Computed values

CsAlCl4 [Pnma], neutral Al vacancy, 24-atom cell by evGW0@r²SCAN (remark: doubtful: the cell, or its vacuum, may be too small for this result) → calculated largest gap near E_F 4.886 eV, calculated HOMO-LUMO gap 4.886 eV
CuAu-ordered AlCuSe2, Ni_Cu center, substituted fraction x = 1/8 by r²SCAN+rVV10 → net spin magnetic moment per cell 1 μ_B, largest local magnetic moment (spin contribution) 0.657 μ_B
Hf15B3C2N10 [C2/m], close pair by r2SCAN → density of states within about 0.4 eV of the Fermi energy 0.209 states/eV per atom, pair interaction energy (negative = attractive) 0.084 eV
tetragonal Ga4GeSb2Se [I-42m, tetragonal], Sn_Sb center, substituted fraction x = 1/10 by MACE-MPA-0 (machine-learned potential) → ΔE_sub 0.52 eV